Calculated properties

| crystal | symmetry | functional | length of lattice vector a [Å] | lattice constant b [Å] | c-axis lattice parameter [Å] | mass density [g/cm^3] | average distance from each atom to its closest neighbor [Å] |
|---|---|---|---|---|---|---|---|
| Cu2 S2 Se1 Sn1 | No. 36 | PBEsol | 11.56 | 6.685 | 6.411 | 5.212 | 2.324 |